Q: What does r2SCAN meta-GGA give for an O atom (bonded to 2 In and 2 Ga; 3.53 Å from the defect) at an O vacancy holding one H (charge +1; as H on metal; the missing O was bonded to 2 In and 2 Ga; nearest metals Ga at 2.1 Å, In at 2.2 Å, Ga at 2.4 Å, In at 2.9 Å and In at 3.4 Å) in amorphous In-Ga oxide (In:Ga = 1:1) (remark: such values missed their lab check; a learned potential made the glass; the structure isn't a minimum in HSE06)?
A: The oxygen-17 quadrupolar coupling C_Q is -3.39 MHz and the asymmetry parameter η of the electric field gradient tensor is 0.42.

Q: What does harmonic transition-state theory on RPBE//rev-vdW-DF2 give for the reaction Co(iPr-amd)2* → Co(CH3CH(CH3)NC(CH2)NCH(CH3)CH3)(iPr-amd)* + H* on Si-terminated CoSi2(111) precovered with 4.0 CH3 per nm² (1.49 nm² cell, iPr-amd: N,N'-diisopropylacetamidinate) (remark: may be too fast, as any rise to the separated fragments isn't counted; may be bound too weakly, as this method favours another spin)?
A: The log10 of the probability of reaction per impinging gas molecule at 300 °C, provided the layer does not block it is -31.2.

Q: What does harmonic transition-state theory on optB88-vdW//rev-vdW-DF2 give for the reaction Ru(acac)2(CO)2* → Ru(acac)(CO)2* + acac* on Al-terminated RuAl(100) precovered with 1.9 CH3CH(CH2)CH3 per nm² (1.61 nm² cell, acac: acetylacetonate) (remark: the same calculation in rev-vdW-DF2 missed its lab check on clean surfaces' barriers; may be too fast, as any rise to the separated fragments isn't counted)?
A: The log₁₀ of the forward rate constant kf (s⁻¹) at 200 °C is 13.0, the log₁₀ of the forward rate constant kf (s⁻¹) at 300 °C is 13.1 and the log₁₀ of the forward rate constant kf (s⁻¹) at 400 °C is 13.1.

Task: estimate the GGA-PBEsol result for charge-compensated Ba-doped tetragonal Hf0.5Zr0.5O2 (P42/nmc) with Ba on 3.12% of cation sites and vacancies on 1.56% of O sites (clamped to the polar phase's (111) plane at +1% biaxial strain, in its own lowest orientation, one quasi-random Zr16Hf15BaO63 cell) (remark: the same calculation in r2SCAN+rVV10 missed its lab check; the tetragonal cell is distorted, and is tetragonal only on average).
Answer: film energy relative to the polar orthorhombic phase (Pca2_1) film 43.7 meV per formula unit

Q: What does r2SCAN meta-GGA give for a regular Si-Si bond with added H and Cl near the interface of SiO2 on Si0.75Ge0.25(001) strained to Si (1.6 Å into the Si0.75Ge0.25 from interface 1) (remark: one site in one model; not checked against measurements)?
A: The binding energy (positive if bound) relative to free H and Cl atoms, charge 0 before and after is 3.99 eV, the binding energy (positive if bound) relative to a free H atom and a free Cl atom (Fermi level at the VBM of Si0.75Ge0.25) is 3.99 eV, the binding energy (positive if bound) relative to a free H atom and a free Cl atom (Fermi level at mid-gap of Si0.75Ge0.25) is 3.99 eV and the binding energy (positive if bound) relative to a free H atom and a free Cl atom (Fermi level at the CBM of Si0.75Ge0.25) is 3.99 eV.

Q: What does HSE06 ΔSCF on r²SCAN+rVV10 geometries give for an O atom (in C12H10Co2O6; bonded to C; one of 4 alike) of reacted dicobalt hexacarbonyl tert-butylacetylene (rearranged) on bare (-111) surface of monoclinic ZrO2 (coverage 0.75 per nm²) (remark: its lab check passed, but had no case like this; other products may be lower; less sure, as electrons probably drifted into a level that the hole pulls down)?
A: The O 1s BE (vs. E_vac of the adsorbate-free surface, one-point calibration to experiment) is 539.12 eV and the XPS chemical shift of O 1s from the substrate component is 3.95 eV.

Q: What does G0W0@ωB97X-D3(BJ)//ωB97X-D3(BJ) give for gaseous N2F4 (name: tetrafluorohydrazine)?
A: The IE of occupied level 7, numbered from the top with degenerate levels merged is 19.3 eV.

Task: estimate the RPBE on rescaled r²SCAN geometries result for the Ti-C pair (Ti on Rh's site and interstitial C) in Rh (Fm-3m, no. 225) (108-site supercell, 3.36 Å apart, sharing 3 host neighbours, C beside 6 Rh) (remark: not checked against measurements).
Answer: pair binding energy (positive when binding is favorable) 0.092 eV